LaNiAs (lanthanum nickel arsenide) [P-6m2]; phonons alone in r²SCAN, at 300 K; electron mean free path λ at 300 K (r2SCAN): 7.3 nm
L-antimony(III) oxyfluoride [Pnma]; the Bethe-Salpeter equation (on r²SCAN's bands); E_b^BSE (lowest singlet exciton): 0.475 eV; E(first bright exciton) − E(S_1): 0.000 meV; total oscillator strength of the lowest bright exciton: 0.77 per nm³; f_osc (first bright exciton, optimal polarization): 2.3 per nm³; singlet–triplet exchange splitting of the lowest exciton: 600.1 meV